First-principles data

Ge1 Hf1 Se1 in P4/nmm, tetragonal | DFT (r2SCAN) | bulk modulus 117 GPa
Bi1 S2 Sc4 in Cmcm, orthorhombic | DFT (r2SCAN) | average interband ε2 from 800 to 2500 nm 32.9 | average C_abs/V of a small sphere in water (λ = 700–1350 nm) 7.8 μm² per μm³ | average C_abs/V of a small sphere in water (λ = 400–700 nm) 21.6 μm² per μm³
Al2 N1 Nb3 in P4132, cubic, (310)-oriented surface | DFT (r2SCAN) | surface energy per unit area 2.3 J/m^2
Sr2DyTaO6 in P21/c | r²SCANh | atomic volume 14 Å³ per atom
F10 Ni3 Rb4 in I4/mmm, tetragonal | Boltzmann equation in the hybrid HSE06 | relative coherence contribution to the lattice thermal conductivity at 300 K (BTE, HSE06) 13.05 % | HSE06-BTE average phonon linewidth normalized by frequency at 300 K 3.68 %
Mn6FeCo5 in Immm, (100) surface | DFT (r2SCAN) | work function φ 4.5 eV
Mn2 O5 Sr2 in Pbam, orthorhombic | derived from displacements and Berry phases for the dielectric response (r²SCAN) | lowest IR-active phonon frequency 144 cm-1
kesterite Cu2ZnSiTe4, wavelength: 630, thickness: 500, diameter: 5, bias: 0, gap: HSE06, bands: semilocal | a photodiode's simulation (drift-diffusion, with HSE06's gap and AMSET on r²SCAN's bands) | photodetector bandwidth 44.34 GHz | QE at 630 nm 100 % | bandwidth-efficiency product (BEP) 44.33 GHz | photocurrent density at saturation 3659.5 A/cm²
MgZn2(AsO4)2 in P21/c | hybrid DFT (HSE06) | net magnetic moment μ 0.0 μB per atom
Ca1 F6 Mn1 in R-3, rhombohedral | Boltzmann equation in the hybrid HSE06 | HSE06-BTE average phonon linewidth normalized by frequency at 300 K 12.72 %
Ag1 In3 Sb2 Te2 in P-4m2, tetragonal | an independent-particle absorption spectrum (r²SCAN, shifted to HSE06's gap) | calculated energy of the absorption threshold above the fundamental gap 0.09 eV | 589 nm birefringence 0.066 | n(589 nm) 3.85
Hg1 La3 O1 in Pm-3m, cubic | DFT (r2SCAN) | formation energy -1.5 eV per atom
Hf3 In1 N2 in P63/mmc, hexagonal | DFT (r2SCAN) | rms Fermi velocity 3.61 10⁵ m/s | plasma frequency along the a axis 3.05 eV | b-axis plasma energy ħω_p 3.05 eV | ωp (E ∥ c) 2.77 eV
In3 Ru1 Y4 in P4/mmm, tetragonal | G₀W₀@r²SCAN | G0W0 quasiparticle lifetime of electrons 2 eV above the Fermi level 6.1 fs | inelastic mean free path of electrons at 2 eV from one-shot GW 2.0 nm | inelastic mean free path of electrons at 5 eV from one-shot GW 0.6 nm | G0W0 hole lifetime at 2 eV 6.4 fs | G0W0 hole inelastic mean free path at 2 eV 1.7 nm
CdC2O4 in P21/c | DFT (r2SCAN) | r2SCAN phonon thermal conductivity in the a direction at 300 K from Boltzmann transport theory 2.79 W/m-K | lattice thermal cond. κ_latt ∥ b (T = 300 K, r2SCAN, Boltzmann eq.) 2.26 W/m-K | lattice thermal conductivity along [001] at 300 K obtained by solving the BTE with r2SCAN force constants 3.54 W/m-K | phonon MFP at 50% of cumulative κL at 300 K from the Boltzmann transport equation with r2SCAN 19.4 nm | directionally averaged lattice thermal conductivity κl at 300 K for a monoisotopic composition (Peierls–Boltzmann equation, r2SCAN) 3.53 W/m-K | relative weight of four-phonon processes in the scattering of heat-conducting phonons at 300 K (r2SCAN Boltzmann transport) 16.4 %
ordered TiGe1.5Si0.5 in Amm2, orthorhombic, (001)-oriented surface | DFT (r2SCAN) | surface energy per unit area 1.2 J/m^2
KCrO2 in P63/mmc | r²SCAN+U | maximum on-site magnetic moment 2.47 Bohr magnetons | saturation magnetisation μ_0M_s 0.00 T | E(lowest non-FM order) − E(FM) -3 meV per magnetic atom
La2 Si2 Tm1 in P4/mbm, tetragonal | r²SCAN+rVV10 | bulk modulus 71 GPa
sphene (CaTiSiO5) in C2/c, monoclinic | PBE0 | calculated minimum direct band gap 5.60 eV | crystal density 3.54 g/cm³ | energy relative to competing phases -17 meV/atom; vs experiment: density 3.53 g/cm³ (titanite, calculated from X-ray cell)
Ga4 Hg1 Sb4 Te1 in R3m, rhombohedral, temperature: 300, mass of: Hg, mass: 69.7 | Boltzmann equation in r²SCAN, with Hg's mass set to 69.7 | average lattice thermal conductivity at 300 K (BTE, r2SCAN) with the atomic mass of one element changed 4.53 W/m-K | maximum directional κL at 300 K from the r2SCAN phonon Boltzmann transport equation with one element's mass modified 5.67 W/m-K | minimum over directions of the lattice thermal conductivity κl at 300 K from r2SCAN Boltzmann transport with mass substitution on one element 2.25 W/m-K | κ_lat anisotropy ratio (max/min) at 300 K from the r2SCAN phonon BTE with mass substitution on a single element 2.52 | κ_lat (avg., isotopically pure, 300 K, r2SCAN-BTE, mass of one element modified) 4.59 W/m-K | average phonon linewidth-to-frequency ratio at 300 K from the r2SCAN Boltzmann transport equation with the mass of one element modified 1.79 %
N5 Th1 Y4 in I4/m, tetragonal, (001)-oriented surface | DFT (r2SCAN) | surface energy per unit area 1.1 J/m^2
orthorhombic TmCoO3, (301)-oriented surface, no spin | r²SCAN+rVV10 (remark: may be polar) | surface energy per unit area 2.3 J/m^2
Sb1 Zr3 in I-4, tetragonal, (001)-oriented surface | DFT (r2SCAN) | surface energy per unit area 1.5 J/m^2
I1 N1 Zn2 in Pnma, orthorhombic, temperature: 300, mass of: N, mass: 65.0 | Boltzmann equation in the hybrid HSE06, with N's mass set to 65 | κC/(κP + κC) at T = 300 K (phonon BTE, HSE06, mass substitution on one element) 26.63 % | HSE06-BTE ratio of four-phonon to total scattering for heat-conducting modes at T = 300 K, with the mass of one atomic species altered 33.1 % | 50% heat accumulation mean free path Λ50 at 300 K from the Boltzmann transport equation (HSE06, mass substitution on one element) 2.6 nm | a-axis phonon thermal conductivity κph at T = 300 K from HSE06 Boltzmann transport with one element's mass artificially changed 1.19 W/m-K | κph,b (300 K, HSE06 BTE, modified mass for one atomic species) 1.42 W/m-K | c-axis κL at 300 K (HSE06, phonon BTE, one element's mass modified) 1.02 W/m-K